DFT results

Task: estimate the MACE-MPA-0 (machine-learned potential) result for rutile-type silica.
Answer: E − E(P3221) 196.9 meV per atom